Calculated properties

1. Rb2Sn2Cl5Br (Cmmm): DFT (PBEsol) maximum zone-centre vibrational frequency of the computational cell 229.8 cm^-1, direction-averaged hole mass m_h (harmonic mean) 0.065 m_0